Simulation summary

Task: estimate the r2SCAN+rVV10 result for ZrMoO5 [P4/nmm].
Answer: lowest optical vibration at Γ -105 cm⁻¹ and highest vibration at Γ, with the longitudinal shift 1046 cm⁻¹